First-principles data

Q: What does PBEsol give for the 1/2⟨110⟩ dislocation of 60° character in Au (gold) in Fm$\bar{3}$m, cubic (slip vector 1/2⟨110⟩ on (111), line sense along ⟨110⟩, dipole configuration with 22 Å between the two cores) (remark: not checked against measurements)?
A: The excess volume per unit length is 2.5 Å³/Å.